Sc3La2 (No. 166), (11-20) surface plane, 5.1 Å film; r2SCAN meta-GGA; surface energy σ: 1.1 J/m²
Bi3Ga3Zr10 (No. 189), neutral Bi antisite on the Zr site (next to 3 Bi, 2 Ga and 10 Zr), 32-atom cell, from the pure elements; r2SCAN+D3(BJ)-ATM+SOC (remark: doubtful: it includes the strain energy of another functional's geometry); ΔE_f: 2.2 eV
SnMnSe4, neutral Se antisite on the Sn site in a sheet, 36-atom cell, from the pure elements; r2SCAN meta-GGA; ΔE_f: 1.7 eV
InSc6S4 (No. 11), neutral In antisite on the S site (site 2 of 2), 44-atom cell, from the pure elements; DFT (PBEsol); ΔE_f: 4.4 eV
Ga3Al2P5 (C2); HSE06 hybrid DFT; a-axis length: 12.23 Å; lattice constant b: 5.470 Å; c-axis length: 8.648 Å; crystal density: 3.393 g cm⁻³; average nearest-neighbor distance ⟨d_NN⟩: 2.368 Å; β (conventional cell): 135.0 deg
SnBiSbTe4, neutral Te-on-Sb antisite in a sheet, 28-atom cell; r2SCAN meta-GGA (remark: doubtful); net magnetic moment of the simulation cell (spin only): 1 μB; maximum local spin moment: 0.321 μB
Cd3S2Se (No. 71), neutral Cd vacancy (site 2 of 2), 30-atom cell; DFT (PBEsol); theoretical electronic gap between occupied and empty levels: 0.000 eV
Au2Nb (No. 191), Au-site Ti, 1 in 18; HSE06 hybrid DFT; DOS near E_F (about ±0.4 eV): 0.373 states/eV per atom; spin polarization near the Fermi level: 16.48 %; maximum local spin moment: 0.927 μB
Hf6CuTe2, (10-10) film, about 13 Å thick (on the ordered crystal's own axes), with Zr for the outermost Hf; r2SCAN meta-GGA (remark: doubtful: the cells may be in different spin or electronic states, so their differences needn't come from the stated change); DOS near E_F (about ±0.2 eV): 0.611 states/eV per atom
La6Al7 (R-3m); PET-OMAD-S (machine-learned potential) (remark: without LO-TO splitting); highest phonon wavenumber at q = 0 (without LO–TO splitting): 262 cm⁻¹
MoTa5 (No. 123), (110) surface plane, 4.6 Å film; DFT (PBEsol); DOS near E_F (about ±0.2 eV): 1.425 states/eV per atom
Al3Cu3Ni2 (No. 189), Al-site In, 1 in 9; HSE06 hybrid DFT; DOS near E_F (about ±0.4 eV): 0.214 states/eV per atom
Ga2CuAg2 (No. 107); r2SCAN meta-GGA; mean atomic volume: 16 Å^3/atom
MgCu3Ga2 (P63/mmc), (10-10) surface, 10.8 Å film; WC; work function: 4.5 eV
In2Mn2NbTa3 (No. 139); r2SCAN meta-GGA; DOS near E_F (about ±0.4 eV): 0.637 states/eV per atom; excess enthalpy over a mechanical mixture of P4/mmm Nb2MnIn and P4/mmm Ta2MnIn: -0.697 meV/atom
Zn2RhTi3 (No. 99), Zn-site Cd (next to 1 Rh, 9 Ti and 4 Zn), 1 in 8; r2SCAN meta-GGA; DOS near E_F (about ±0.4 eV): 0.687 states/eV per atom
Na2K3RbAs2 (No. 156), (11-20) surface plane, 8.0 Å film; DFT-LDA (remark: doubtful); work function: 2.7 eV
YZrHCl (R3m), (11-20) surface, 3.5 Å film; r2SCAN meta-GGA; theoretical band gap: 0.0 eV
HfCu2Si2 (I4/mmm); DFT (PBEsol); mean atomic volume: 14 Å^3/atom
AlAu4Ti3 (No. 139), (100) surface plane, 4.4 Å film; r2SCAN meta-GGA; work function: 4.4 eV
rock salt cadmium oxide, (001) surface plane, 7.1 Å film; r2SCAN meta-GGA; absorptance of the freestanding film at 589 nm: 2.674 %; absorptance of the freestanding film at 193 nm: 13.67 %
ε-Ti2N (P42/mnm), O substituting for N, 1 in 8; DFT (PBEsol); energy of substitution: -1.4 eV
Bi2AuPtBa (No. 11), (010) surface plane, 9.8 Å film; r2SCAN meta-GGA; DOS near E_F (about ±0.2 eV): 0.390 states/eV per atom
Sr3SSe2 (No. 164); WC; directionally averaged hole effective mass (harmonic mean): 0.480 mₑ